First-principles data

Within PBEsol, chalcopyrite silver gallium ditelluride (remark: doubtful: the gap is so narrow that the bands may be inverted) is found to have an orientationally averaged effective hole mass (harmonic average) of 0.072 m_e.
C<sub>3</sub>Si<sub>5</sub> (space group No. 6) was studied in r²SCAN, where its ⟨d⟩ from the C site to its 4 NNs equals 1.873 Å.
Within GW (G0W0@LDA), tetragonal lead titanium oxide (space group No. 99) (ε<sub>biax</sub> = +1% in the (001) plane) is found to have a calculated direct gap E<sub>g</sub>,dir of 4.526 eV.
TiMo3S4Se4 (space group Pmm2) (+3% biaxial strain in the (010) plane) was studied in rev-vdW-DF2, where its E<sub>strained</sub> − E<sub>unstrained</sub> equals 22.02 meV atom⁻¹ and its direction-averaged in-plane stress σ<sub>ip</sub> (positive for tension) equals 5.950 GPa.
Within PBEsol, MnNiCl4 (space group P4/nbm) is found to have a density of states N(E) averaged over approximately E<sub>F</sub> ± 0.4 eV of 0.526 states/eV per atom and an electron spin polarization in an energy window around E<sub>F</sub> of 99.02 %.
Within PET-OMAD-S (machine-learned potential), the aluminum vanadium carbide AlVC<sub>2</sub> (space group No. 156) (ε<sub>biax</sub> = +1% in the (0001) plane) is found to have a V/N of 11 Å^3/atom.
the lanthanum yttrium scandium oxide LaY<sub>2</sub>ScO<sub>6</sub> (space group No. 146) was studied in PBE, where its a equals 5.819 Å, its c-axis length equals 14.80 Å, its ρ equals 5.252 g/cm^3, its average nearest-neighbor distance ⟨d<sub>NN</sub>⟩ equals 2.191 Å, its shortest O nearest-neighbour distance equals 2.113 Å and its largest O–ligand distance in the first coordination shell equals 2.608 Å.
the copper tin phosphide CuSn<sub>4</sub>P<sub>3</sub> (space group No. 187) (at 1 GPa) was studied in LDA, where its density of states N(E) averaged over approximately E<sub>F</sub> ± 0.2 eV equals 0.447 states/eV per atom.
Within PBE, LiNiAl<sub>2</sub> intermetallic (space group No. 225) (at 2 GPa) is found to have an a of 5.851 Å, a ρ of 3.966 g/cm^3, an average nearest-neighbor distance ⟨d<sub>NN</sub>⟩ of 2.534 Å, a shortest Ni nearest-neighbour distance of 2.534 Å, a largest Ni–ligand distance in the first coordination shell of 2.534 Å and a volume strain ε<sub>V</sub> of -1.842 %.
Within PBEsol, the cobalt copper antimonide Co<sub>3</sub>Cu<sub>3</sub>Sb<sub>2</sub> (space group No. 99) is found to have a ΔH<sub>f</sub> of 0.1 eV atom⁻¹.
Within r²SCAN, Mg2ScPO2 (space group I4/mmm) (at 16 GPa) is found to have an a of 3.730 Å, a c-axis length of 10.51 Å, a ρ of 3.556 g/cm^3, an average nearest-neighbor distance ⟨d<sub>NN</sub>⟩ of 2.082 Å, a shortest O nearest-neighbour distance of 1.947 Å and a largest O–ligand distance in the first coordination shell of 2.069 Å.
the gallium scandium oxide Ga<sub>3</sub>ScO<sub>6</sub> (space group No. 146) was studied in MACE-MPA-0+D3(BJ) (machine-learned potential), where its V/N equals 10 Å^3/atom.
the strontium yttrium iron oxide Sr<sub>2</sub>Y<sub>2</sub>Fe<sub>4</sub>O<sub>11</sub> (space group No. 65) was studied in PBE+U, where its ΔH<sub>f</sub> equals -2.6 eV atom⁻¹.
Within PBE, the lead iron hafnium oxide PbFe<sub>2</sub>HfO<sub>6</sub> (space group No. 155) (remark: not the ground state) is found to have a V/N of 11 Å^3/atom.
CSi3 (space group P3m1) (+1% uniaxial strain along [0001]) was studied in PBEsol, where its density of states N(E) averaged over approximately E<sub>F</sub> ± 0.2 eV equals 0.259 states/eV per atom, its Fermi-surface average of v<sub>F</sub> equals 5.934 10⁵ m/s, its E<sub>strained</sub> − E<sub>unstrained</sub> equals 1.248 meV atom⁻¹ and its stress along the uniaxial loading direction (positive for tension) equals 2.056 GPa.
Al<sub>2</sub>NP (space group No. 187) was studied in MACE-MPA-0+D3(BJ) (machine-learned potential) (remark: doubtful: the cell is unstable against strain in DFT), where its C<sub>11</sub> equals 203.2 GPa, its C<sub>12</sub> equals 241.2 GPa, its C<sub>13</sub> equals 15.66 GPa, its C<sub>33</sub> equals 117.3 GPa and its C<sub>44</sub> equals 21.40 GPa.
SnSiO4 (space group F222) (-3% biaxial strain in the (001) plane, other dimensions held) was studied in PBE, where its E<sub>strained</sub> − E<sub>unstrained</sub> equals 15.18 meV atom⁻¹ and its direction-averaged in-plane stress σ<sub>ip</sub> (positive for tension) equals -4.373 GPa.
MgBa6Sc (space group P-6m2) was studied in PBE, where its density of states N(E) averaged over approximately E<sub>F</sub> ± 0.2 eV equals 1.999 states/eV per atom.
the scandium indium gallium nitride ScInGa<sub>2</sub>N<sub>4</sub> (space group No. 160) was studied in PBE+rVV10L, where its calculated VBM–CBM gap equals 1.1 eV.
Within PBE, YVCoCu intermetallic (space group No. 38) is found to have a density of states N(E) averaged over approximately E<sub>F</sub> ± 0.2 eV of 0.751 states/eV per atom and a Fermi-surface average of v<sub>F</sub> of 1.794 10⁵ m/s.
Ta (space group Im-3m) was studied in PBE, where its density of states N(E) averaged over approximately E<sub>F</sub> ± 0.2 eV equals 1.354 states/eV per atom and its Fermi-surface average of v<sub>F</sub> equals 5.873 10⁵ m/s.
Li2PBiO6 (space group R3) was studied in MACE-MPA-0 (machine-learned potential), where its Voigt–Reuss–Hill shear modulus equals 25.63 GPa, its Hill-averaged Young's modulus equals 67.38 GPa, its C<sub>11</sub> equals 214.2 GPa, its C<sub>12</sub> equals 93.02 GPa, its C<sub>13</sub> equals -2.65 GPa and its C<sub>33</sub> equals 68.71 GPa.
ZrO<sub>2</sub> (zirconium oxide) (space group No. 12) was studied in PBEsol+U (remark: doubtful), where its orientationally averaged effective hole mass (harmonic average) equals 3.663 m_e.
Within PBEsol, Ni<sub>3</sub>Fe intermetallic (space group No. 166) (under uniaxial strain of -2% in the [11-20] direction) is found to have a density of states N(E) averaged over approximately E<sub>F</sub> ± 0.2 eV of 1.225 states/eV per atom, a Fermi-surface average of v<sub>F</sub> of 2.698 10⁵ m/s, an electron spin polarization in an energy window around E<sub>F</sub> of -61.00 %, a maximum spin magnetic moment on a single atom of 2.331 Bohr magnetons, an E<sub>strained</sub> − E<sub>unstrained</sub> of 3.829 meV atom⁻¹ and a stress along the uniaxial loading direction (positive for tension) of -5.886 GPa. In the lab, unstrained Ni3Fe (Pm-3m) shows an ordered moment of 3 μB (for Fe, ordered alloy, approximate value, neutron scattering).
MnFe<sub>2</sub>Co intermetallic (space group No. 166) (under uniaxial strain of +1% in the [11-20] direction) was studied in PBE (remark: doubtful), where its V/N equals 11 Å^3/atom.
A free-standing 2D crystal of Sb<sub>4</sub>Se<sub>3</sub>Te<sub>3</sub> (+1.5% equibiaxial in-plane strain) was studied in PBE, where its calculated VBM–CBM gap equals 0.2 eV.
the lithium molybdenum cobalt oxide Li<sub>2</sub>MoCo<sub>3</sub>O<sub>8</sub> (space group No. 9) was studied in PBE+U, where its magnetic moment per atom equals 0.1 μ_B/atom.
the potassium lanthanum tin oxide KLaSn<sub>2</sub>O<sub>6</sub> (space group No. 123) (at 7.5 GPa) was studied in PBEsol, where its V/N equals 13 Å^3/atom.
Within PBE+U, Ba3VF10 (space group Cmcm) is found to have an a of 11.00 Å, a cell parameter along the b axis of 13.35 Å and a c-axis length of 5.994 Å.
beta-dimolybdenum nitride (ε<sub>biax</sub> = +3.6% in the (001) plane) was studied in PBEsol, where its strain component in the direction normal to (001) equals -3.532 %.
Within PBE, PbAu<sub>4</sub>SiSb<sub>4</sub> (space group No. 38) is found to have a V/N of 27 Å^3/atom.
Within PBEsol, AlGe<sub>2</sub>TaO<sub>6</sub> (space group No. 225) is found to have a V/N of 11 Å^3/atom.